Calculated properties

* chlorine-terminated Si0.5Ge0.5 (100) in the 2×1 reconstruction with singly capped dimer atoms, recoil ejection of GeCl from the surface, 7.903 eV of recoil energy imparted along the outward normal to the entire GeCl moiety, attached via 3 Ge–Si bonds with its Ge lying 2.09 Å beneath the topmost atom, 1.22 nm² simulation cell, 0 K, single run: r2SCAN molecular dynamics kinetic energy of the GeCl centre-of-mass motion normal to the surface after 14.89 fs 6.97 eV, kinetic energy of the GeCl centre-of-mass motion normal to the surface after 30.23 fs 5.11 eV, kinetic energy of the GeCl centre-of-mass motion normal to the surface after 47.64 fs 3.33 eV, kinetic energy of the GeCl centre-of-mass motion normal to the surface after 72.06 fs 2.31 eV, kinetic energy of the GeCl centre-of-mass motion normal to the surface after 95.91 fs 1.75 eV, kinetic energy of the GeCl centre-of-mass motion normal to the surface after 127.71 fs 1.22 eV